First-principles data

isolated slab with 3 metal-atom layers built from bulk ferroelectric Pca21 Hf0.5Zr0.5O2 in the (001) orientation, polar axis c, Hf and Zr in alternate planes, with 2 H2O taken up on each face and 1 × (H⁺ taken off on the positive face and H⁺ added on the negative face) per 26 Å² cell
functional: PBEsol on r²SCAN+rVV10 geometries
remark: not checked against measurements; sensitive to the arrangement of H
vacuum-level shift on going from the negatively to the positively polarised face: 0.43 eV